First-principles data

compound	case	functional	equilibrium length of the product's newly created Al-Si bond [Å]	equilibrium length of the product's newly created C-Si bond [Å]
otherwise H-covered Si(001)-2×1	reaction Al(CH3)3(g) → Al(CH3)2* + CH3* (dissociative adsorption) at the two atoms of one dimer (bare Si and bare Si), 2.36 nm² cell	r²SCAN+rVV10	2.45	1.89